Simulation summary

Crystal & Symmetry & Functional & Calculated lowest direct bandgap [eV] \\
\hline
tetragonal In₄AlPAs₄ & I4̄m2 & HISS & 1.338 \\